tetragonal Ag4SbTe (space group P4/mmm) by r²SCAN → electric field gradient Vzz at Te 19.1 ×10²¹ V/m², electric field gradient asymmetry η at the tellurium nucleus 0.00
orthorhombic K2InCl5·H2O (space group Pnma) by r²SCAN → electric field gradient Vzz at K 0.90 ×10²¹ V/m², electric field gradient asymmetry η at the potassium nucleus 0.39, magnitude of CQ(K) 1.31 MHz, highest pure quadrupole resonance frequency of potassium 0.673 MHz, electric field gradient Vzz at In -0.94 ×10²¹ V/m², electric field gradient asymmetry η at the indium nucleus 0.19
tetragonal Mn3Ta2O8 (manganese tantalum oxide) (space group I41/a) by r²SCAN+U → electric field gradient Vzz at Ta 20.7 ×10²¹ V/m², electric field gradient asymmetry η at the tantalum nucleus 0.25, magnitude of CQ(Ta) 1584 MHz, highest pure quadrupole resonance frequency of tantalum 337 MHz
monoclinic Fe2La2Si2B (space group C2/m) by r²SCAN → electric field gradient Vzz at Si 4.20 ×10²¹ V/m², electric field gradient asymmetry η at the silicon nucleus 0.76, electric field gradient Vzz at B -1.64 ×10²¹ V/m², electric field gradient asymmetry η at the boron nucleus 0.07, magnitude of CQ(B) 1.61 MHz, highest pure quadrupole resonance frequency of boron 0.806 MHz
tetragonal intermetallic SrGa4 (space group I4/mmm) by r²SCAN → electric field gradient Vzz at Sr 1.85 ×10²¹ V/m², electric field gradient asymmetry η at the strontium nucleus 0.00, magnitude of CQ(Sr) 13.6 MHz, highest pure quadrupole resonance frequency of strontium 2.27 MHz
monoclinic Rb2TlInCl6 (rubidium thallium indium chloride) (space group P21/c) by r²SCAN+rVV10 → electric field gradient Vzz at In 1.29 ×10²¹ V/m², electric field gradient asymmetry η at the indium nucleus 0.59, magnitude of CQ(In) 24.1 MHz, highest pure quadrupole resonance frequency of indium 3.90 MHz
Na(H2SO4)3(HSO4) (space group P1) by r²SCAN+rVV10 → electric field gradient Vzz at Na -0.34 ×10²¹ V/m², electric field gradient asymmetry η at the sodium nucleus 0.34, magnitude of CQ(Na) 0.859 MHz, highest pure quadrupole resonance frequency of sodium 0.438 MHz
Y2NiMnO6 (space group C2/m) by r²SCAN+U → electric field gradient Vzz at Mn 1.20 ×10²¹ V/m², electric field gradient asymmetry η at the manganese nucleus 0.47, magnitude of CQ(Mn) 9.60 MHz, highest pure quadrupole resonance frequency of manganese 2.77 MHz
cubic CaCo3Pd4O12 (calcium cobalt palladium oxide) (space group Im-3) by r²SCAN+U → electric field gradient Vzz at Ca 0.00 ×10²¹ V/m², electric field gradient Vzz at Co -5.93 ×10²¹ V/m², electric field gradient asymmetry η at the cobalt nucleus 0.36, magnitude of CQ(Co) 60.2 MHz, highest pure quadrupole resonance frequency of cobalt 12.7 MHz, electric field gradient Vzz at O -13.9 ×10²¹ V/m²
LiAlBr4 (space group P-42c) by r²SCAN+rVV10 → electric field gradient Vzz at Li -0.009 ×10²¹ V/m², electric field gradient asymmetry η at the lithium nucleus 0.00, magnitude of CQ(Li) 0.0084 MHz, highest pure quadrupole resonance frequency of lithium 0.0042 MHz, electric field gradient Vzz at Al -0.12 ×10²¹ V/m², electric field gradient asymmetry η at the aluminum nucleus 0.54
niobium indium carbide MAX phase (space group P63/mmc) by r²SCAN → electric field gradient Vzz at Nb 3.92 ×10²¹ V/m², electric field gradient asymmetry η at the niobium nucleus 0.00, magnitude of CQ(Nb) 30.3 MHz, highest pure quadrupole resonance frequency of niobium 5.06 MHz, electric field gradient Vzz at In -21.1 ×10²¹ V/m², electric field gradient asymmetry η at the indium nucleus 0.00
triclinic TiOSCl6 (space group P-1) by r²SCAN+U+rVV10 → electric field gradient Vzz at Ti 1.85 ×10²¹ V/m², electric field gradient asymmetry η at the titanium nucleus 0.62, magnitude of CQ(Ti) 11.1 MHz, highest pure quadrupole resonance frequency of titanium 2.27 MHz, electric field gradient Vzz at O 12.2 ×10²¹ V/m², electric field gradient asymmetry η at the oxygen nucleus 0.13